First-principles data

Zn2GaAl in Pmma, no. 51; GGA-PBEsol; lowest q = 0 optical phonon frequency ν_opt (minus sign if imaginary) 49.49 cm^-1
Sn3Si4C2Ge5 in R3m, no. 160; PET-OMAD-S (machine-learned potential); lowest q = 0 optical phonon frequency ν_opt (minus sign if imaginary) 30.20 cm^-1
BaCa3Mg4Bi4H4 in I4mm, no. 107; PET-OMAD-S (machine-learned potential); lowest q = 0 optical phonon frequency ν_opt (minus sign if imaginary) 46.75 cm^-1
ScI3 in P63/m, no. 176; PBEsol+U; lowest q = 0 optical phonon frequency ν_opt (minus sign if imaginary) 29.38 cm^-1
Zr2Au4Ag3 in C2/m, no. 12; PET-MAD-S 1.6 (machine-learned potential); lowest q = 0 optical phonon frequency ν_opt (minus sign if imaginary) 48.66 cm^-1
Pd2CuSn in P4/mmm, no. 123; r²SCAN; lowest q = 0 optical phonon frequency ν_opt (minus sign if imaginary) 83.39 cm^-1
SrGaSiH in P3m1, no. 156, +2.4% biaxial (10-10) strain at constant perpendicular cell length; PET-MAD-S 1.6+D3(BJ) (machine-learned potential); lowest q = 0 optical phonon frequency ν_opt (minus sign if imaginary) 118.5 cm^-1
BaTaIrO6 in P312, no. 149; MACE-MPA-0 (machine-learned potential); lowest q = 0 optical phonon frequency ν_opt (minus sign if imaginary) 73.16 cm^-1